tetragonal NbIrAl<sub>2</sub> (P4/mmm, tetragonal) by r²SCAN => perceptual lightness L* 77, a* 3, b* 0.00, CIE 1976 a,b chroma 3
orthorhombic Ta<sub>3</sub>GeC (Cmcm, orthorhombic) by r²SCAN => incompressibility 243 GPa
tetragonal Rb<sub>3</sub>GeF<sub>7</sub> (P4/mbm, tetragonal) by r²SCAN => conduction-band effective mass 0.61 m_e
triclinic Tl<sub>2</sub>CuI<sub>2</sub>F<sub>2</sub> (P-1, triclinic) by r2SCAN+rVV10 => conduction-band effective mass 3.00 m_e
tetragonal Tl<sub>5</sub>In<sub>2</sub>GaSe<sub>8</sub> (P-42m, tetragonal) by r2SCAN+rVV10 => mean Bader effective charge Q<sub>B</sub> of Tl 0.60 e, mean Bader effective charge Q<sub>B</sub> of In 1.12 e, mean Bader effective charge Q<sub>B</sub> of Ga 1.07 e, mean Bader effective charge Q<sub>B</sub> of Se -0.79 e
cubic Mg<sub>2</sub>NiPt (Fm-3m, cubic) by r²SCAN => density of states at the Fermi level with spin-orbit coupling 0.34 per eV per atom, binding energy per atom relative to free atoms (SOC included) 3.79 eV atom⁻¹
tetragonal Ba<sub>2</sub>MnO<sub>4</sub> (I4/mmm, tetragonal) by HSE06 => highest Mn on-site moment magnitude within atom-centered spheres 2.64 μB
Y6AuTe5 (#12) by r2SCAN+rVV10 => mean interband ε″ (800–2500 nm) 18
tetragonal MgHfWO<sub>6</sub> (P4<sub>2</sub>nm, tetragonal) by r²SCAN => energy above the convex hull 66 meV atom⁻¹, cohesive energy (E<sub>coh</sub>) 6.65 eV atom⁻¹, density 7.73 g cm⁻³, DFT+SOC formation energy -2.963 eV atom⁻¹
SrCa2Au6 (Immm) by r²SCAN => 400–700 nm absorption cross section per volume of a sphere in water in the small-particle limit 22 μm²/μm³, 700–1350 nm absorption cross section per volume of a sphere in water in the small-particle limit 9.2 μm²/μm³
YZnNpO6 (P-31c) by r2SCAN shifted to the HSE06 gap => ordinary index n<sub>o</sub> at 589 nm (E ⊥ c) 2.30, index of refraction for c-polarized light (589 nm) 2.18
monoclinic Ni<sub>8</sub>Rh<sub>2</sub>Zn (C2/m, monoclinic) by r²SCAN => single-crystal elastic constant C46 3.0 GPa
monoclinic K<sub>2</sub>MnPO<sub>3</sub>F<sub>4</sub> (P2<sub>1</sub>/c, monoclinic) by r2SCAN+U => incompressibility 32 GPa
SrAu4ZnIn (I-4m2) by r²SCAN => bare plasma frequency ω<sub>pl</sub> 5.44 eV, √⟨v_F²⟩ 8.50 ×10⁵ m/s, ρλ 15.4 ×10⁻¹⁶ Ω m², lowest plasma frequency ω<sub>p</sub> 5.36 eV, maximum plasma energy ħω_p 5.61 eV, ρλ product along the best axis 15.1 ×10⁻¹⁶ Ω m²
trigonal SrMnPoO<sub>6</sub> (P312, trigonal) by r2SCAN shifted to the HSE06 gap => zero-frequency electronic refractive index 2.13, high-frequency dielectric constant 4.52, real part of the complex refractive index at 589 nm 2.23, static electronic birefringence 0.206, Δn at 589 nm 0.254, ν<sub>d</sub> 14
tetragonal Ta<sub>2</sub>FePt (P4/mmm, tetragonal) by r²SCAN => cell volume per atom 15.3 Å^3/atom